Computed values

With LDA, we obtain for Ta2Si2CGe3 (Cmm2) (at 4 GPa) a DOS within ~0.4 eV of EF of 0.406 states/eV per atom. Calculations on HfZr₃Ti₂N₆ (P3̄m1, #164) with PBEsol yield a DOS within ~0.4 eV of EF of 0.341 states/eV per atom. With r2SCAN, we obtain for HfTaCo6Al4 (Pmm2) a DOS within ~0.4 eV of EF of 0.325 states/eV per atom, a spin polarization near EF of 51.76 % and a largest atomic spin magnetic moment of 0.901 Bohr magnetons. Calculations on Sn3CdSe4 (C2/m) with LDA yield a DOS within ~0.4 eV of EF of 0.096 states/eV per atom.